[r2SCAN+rVV10] bare Cu(111) with adsorbed Co(acac)3, molecularly adsorbed at 0.67 per nm² (remark: partly dissociated, with a bond stretched by over 18%): Bader net charge on the adsorbed molecule or its fragments = -0.76 e, Φ(with adsorbate) − Φ(without adsorbate) = -1.42 eV, adsorbate spin magnetic moment from Hirshfeld partitioning (absolute value) = 0.66 μB
[r2SCAN meta-GGA] zincite (zinc monoxide), diffusion of the Al(Zn)-Va(Zn) complex, path: the lowest for long-range travel within one plane, charge -1 (remark: a rival form or path lies close; not checked against measurements): ΔP_min, lowest principal value of the transition-state elastic dipole tensor less the orientational average of the ground-state one (P > 0 for expansion) = -10.3 eV, intermediate principal value of the saddle-point elastic dipole tensor relative to the orientation-averaged ground state (positive = expansive) = -3.2 eV, largest eigenvalue of ΔPij = Pij(saddle) − ⟨Pij(ground state)⟩ averaged over orientations (positive for lattice expansion) = -0.3 eV
[r2SCAN+rVV10] P21/c phase of HfO2, on a (011) polar-phase template at +1% epitaxial strain, each phase in its own minimum-energy orientation (remark: not checked against measurements): smallest pseudocubic lattice constant = 4.970 Å, middle pseudocubic lattice parameter = 5.218 Å, maximum pseudocubic lattice parameter = 5.283 Å
[rev-vdW-DF2] gaseous In2(C7H17N2O)2(Me)4 (C7H17N2O has SMILES CN(C)CC([O-])CN(C)C), from the crystal with space group P-1, 1 formula unit per primitive cell, an ordered model of a disordered crystal: dipole moment magnitude = 0.00 D, lowest harmonic vibrational wavenumber = 9 cm^-1, average In-O bond distance = 2.234 Å, average In-C bond distance = 2.173 Å